RPBE//rev-vdW-DF2 predicts that the bond scission of adsorbed SiHCH2CHCH2 that gives CH2CHCH2* and SiH* on the Si-terminated (111) surface of CoSi2 (remark: not checked against measurements) has a reaction energy at infinite separation of the adsorbed species of -0.22 eV.
scalar-relativistic PBE0 gives an isolated pair of neutral Sc and Sn atoms (lowest electronic state found, relative to the separate atoms) (remark: not checked against measurements) an interaction energy ΔE_int at 0.25 Å of 10763.9 eV, an interaction energy ΔE_int at 0.3 Å of 7027.2 eV, an interaction energy ΔE_int at 0.35 Å of 4734.9 eV, an interaction energy ΔE_int at 0.4 Å of 3321.3 eV, an interaction energy ΔE_int at 0.45 Å of 2407.5 eV and an interaction energy ΔE_int at 0.5 Å of 1797.0 eV.
ωB97X-D3(BJ) predicts that gaseous LaO(OH)⁺ (doublet, cation of: hydroxooxolanthanum) has a shortest central atom–ligand distance d(La–O) of 2.068 Å, a maximum La–O distance (central atom to ligand) of 2.161 Å and an O-La-O bond angle of 106 degrees.
HSE06 ΔSCF on r2SCAN+rVV10 geometries predicts that an O atom (in C5HF6O2; bonded to C; accepting an H bond from O) of reacted hexafluoroacetylacetone (enol) (split into C5HF6O2 (on Ga and O) and H (on O)) on clean β-Ga2O3(010) surface (coverage 0.73 × 10¹⁴ cm⁻²) (remark: its lab check passed, but had no case like this; the surface is metastable, as it has a lower form; other products may be lower) has an O 1s binding energy (referenced to the vacuum level of the adsorbate-free surface, calibrated to one measured line) of 537.64 eV and an E_B(O 1s) − E_B(substrate O 1s) of 1.34 eV.
PBE0-D3(BJ)/SMD//B3LYP-D4 gives the aqueous cleavage of the Si-Si bond of Si(SiH3)2(OH)-SiH3 (a cluster model of silicon) by water (helped by NH3) (3 further explicit waters, etchant at 1 mol/L, associative path) (remark: this method missed its lab check; the change with temperature is unreliable; rough, as its top isn't a saddle) a log10 of the Eyring rate constant per bond (s⁻¹) at 80 °C and 1 M etchant of -1.2.
transition-state theory on r2SCAN+rVV10 gives the etch step *NH2 + *NH → *N + NH3(g) (NH3 forming from NH2 and a neighbouring NH; once the site has reacted with 3 HF) on bare β-Si3N4(0001) (1.50 nm² cell) (remark: not checked against measurements; the initial surface may have a lower form; the products lie above the transition state; the surface is metastable, as it has a lower form) a log10 of the rate coefficient for barrier crossing in s⁻¹ at 25 °C of -2.5, a log10 of the rate coefficient for barrier crossing in s⁻¹ at 250 °C of 4.3 and a log10 of the rate coefficient for barrier crossing in s⁻¹ at 600 °C of 8.0.
PBEsol gives vacancy-compensated Bi-doped Pca2₁ ZrO2, Bi on 6.25% of cation sites and vacancies on 1.56% of O sites (fully relaxed, single Zr30Bi2O63 SQS) (remark: not checked against measurements) a mean optical dielectric constant of 5.63.
HSE06 predicts that the (100) twin boundary in m-HfO2 (remark: from thin grains and few k-points, so it can be tenths of an eV off) has a calculated Eg of 5.67 eV, a highest filled level measured from the bulk valence band maximum of 0.01 eV and an E_LUL − E_CBM,bulk of 0.00 eV.